crystal, space group, system, functional, remark, result
Mg2CdO3, C2/m, +1.5% (100) biaxial strain, GGA-PBEsol, -, atomic volume 10.9 Å³/atom
Cr3BGe, I4/mcm, -, GGA-PBE, -, maximum atom-resolved spin moment 2.120 μ_B
SiCO4, C2221, [001] axis strained uniaxially by -3.6%, DFT-LDA, -, computed Eg 6.47 eV
SrH4O3, Pmc21, -1.6% (100) biaxial strain, PBE+D3(BJ), -, length of lattice vector a 3.712 Å; length of lattice vector b 6.032 Å; c-axis lattice parameter 6.523 Å; density 3.175 g cm⁻³; mean nearest-neighbour (NN) spacing 1.196 Å; min. H–1NN distance 0.975 Å
D019 YAl3, P63/mmc, -, GGA-PBEsol, doubtful, "near-Fermi-level density of states (DOS, window half-width ≈ 0.2 eV) 0.340 states/eV per atom"
cubic ThO2, -, -1% (001) biaxial strain, r²SCAN, -, strain energy per atom 3.832 meV per atom; average in-plane stress (σxx + σyy)/2 (tensile > 0) -4.245 GPa
ZrTi2PdSi4, Pm, +0.5% (010) biaxial strain, PET-OMat-S (machine-learned potential), -, atomic volume 15.8 Å³/atom
B2 HfRu, Pm-3m, "-3% biaxial strain in the (110) plane, other dimensions held", revPBE, -, "near-Fermi-level density of states (DOS, window half-width ≈ 0.2 eV) 0.219 states/eV per atom"